r2SCAN on r2SCAN+rVV10 geometries run on a-SiO2 functionalized with OH at 4.1 groups/nm², O atom (in a molecule with no bond to the surface; bonded to C; accepting 2 H bonds from O) of intact adsorbed acetic acid, coverage = 0.69/nm2 (remark: one small patch, and a learned potential made the glass; the surface is metastable, as it has a lower form) finished: Bader charge on O in the ground state = -1.24 e, Q_Bader of O (final state, incl. core-hole charge) = -0.70 e, Bader electrons gained by the adsorbate upon core-hole creation (overestimates the charge transfer) = 0.10